Compound & Symmetry & System & Functional & Remark & Log10 of the vacancies per host atom needed to trap half of the B (100 °C) & Log10 of the vacancies per host atom needed to trap half of the B (400 °C) & Log10 of the vacancies per host atom needed to trap half of the B (800 °C) \\
\hline
NbSi2 & P6222, hexagonal & boron trapped by the niobium vacancy & r2SCAN+rVV10 on rescaled r2SCAN geometries & not checked against measurements & -9.1 & -5.5 & -3.8 \\